Computed values

When Ba8Rh3Ag2 [C2/m] is calculated with r2SCAN meta-GGA, the energy of formation is -0.19 eV/atom.